cyclo[C(CH2CH3)(O)CCCCH]_ad → CH3CH2C(C)(O)CHCC_ad on the (10-15) surface of Ru | optB88-vdW//rev-vdW-DF2 (remark: the same calculation in rev-vdW-DF2 missed its lab check; the barrier may be too low, as DFT didn't follow the whole path) | activation energy from the adsorbed reactant 0.27 eV